{"formula": "RbCs2OCl", "sg": "P4/mbm", "xc": "DFT (PBEsol)", "remark": "doubtful", "hole mass (harmonic mean over directions) [m_e]": 1.153}
{"formula": "Ba3Br2Cl4", "sg": "Amm2", "xc": "r2SCAN meta-GGA", "remark": "doubtful", "hole mass (harmonic mean over directions) [m_e]": 1.253}